Computed values

| Formula | Space group | Case | Method | N-site substitutional solution enthalpy of Si [eV] | Solution energy of Si on the N site at saturation [eV] | Change in supercell volume on replacing one nitrogen atom with silicon [Å³] |
|---|---|---|---|---|---|---|
| orthorhombic Hf$_2$BN | Cmcm | silicon dissolved at low concentration | r2SCAN | 1.06 | 3.03 | 15.4 |
| tetragonal hafnium titanium nitride HfTiN$_2$ | P4/mmm | silicon dissolved at low concentration | r2SCAN | 2.78 | 3.58 | 12.5 |
| Ti5TaN6 | C2/m | dilute Si solute | r2SCAN | 4.37 | 5.23 | 12.4 |
| Ti8N5 | P-4m2 | dilute Si solute | r2SCAN | 1.94 | 3.66 | 15.9 |